First-principles data

Formula & Symmetry & Case & Functional & W_adh with Ru(0001) (DFT, r²SCAN) [J/m^2] & r2SCAN wetting ratio with Ru(0001) \\
\hline
Ti4AlC3 & P63/mmc & - & r2SCAN meta-GGA & 4.90 & 0.871 \\
Ti2GeC MAX phase & - & - & r2SCAN meta-GGA & 5.00 & 0.888 \\
monoclinic Nb5Al intermetallic & C2/m, #12 & partner: Ru(0001) & r2SCAN meta-GGA & 4.42 & 0.786 \\
orthorhombic ordered TiGe0.25Si1.75 & I212121, #24 & partner: Ru(0001), face: (1 0 1) & r2SCAN meta-GGA & 3.74 & 0.664 \\